According to WC, BeCd3TeSe3 [R3m, rhombohedral] (remark: doubtful: it includes the strain energy of another functional's geometry) has an energy of mixing from BeCd3Se4 and BeCd3Te4 in the P-43m structure of 14.62 meV/atom.